Calculated properties

## nickel thallium aluminum nitride (Ni₆TlAlN₂) [P4/mmm], neutral Bᵢ, 40-atom cell
DFT-r2SCAN results
D(E) averaged from about 0.4 eV below to about 0.4 eV above E_F: 0.418 states/eV per atom

## Mo3B2 [P4/mbm]
DFT-r2SCAN results
D(E) averaged from about 0.4 eV below to about 0.4 eV above E_F: 0.486 states/eV per atom